Crystal & Space group & Case & Method & Remark & Result \\
\hline
Nb$_{2}$MoAlC$_{2}$ & #156 & neutral vacancy on the C sublattice (site 4 of 4), 48-atom host supercell & r2SCAN+SOC & - & D(E) averaged from about 0.4 eV below to about 0.4 eV above E$_{F}$ 0.392 states/eV per atom \\
Mg$_{5}$NiRh$_{5}$P & #12 & near configuration & AM05 & - & D(E) averaged from about 0.4 eV below to about 0.4 eV above E$_{F}$ 0.335 states/eV per atom \\
ordered CdSe$_{0.5}$Te$_{0.5}$ & #129 & Cd-site Ga (next to 1 Se and 5 Te), with 12.5% gallium & DFT (LDA) & - & D(E) averaged from about 0.4 eV below to about 0.4 eV above E$_{F}$ 0.278 states/eV per atom \\
Sr$_{3}$Fe$_{2}$CoO$_{9}$ & #164 & Sr-site Ca (site 2 of 2), 1-in-9 replacement & hybrid DFT (HSE06) & doubtful: the cells may be in different spin or electronic states, so their differences needn't come from the stated change & D(E) averaged from about 0.4 eV below to about 0.4 eV above E$_{F}$ 0.075 states/eV per atom; spin polarization around the Fermi energy 98.29 %; M$_{tot}$ per cell 33 μB; largest on-site spin moment 3.604 μB \\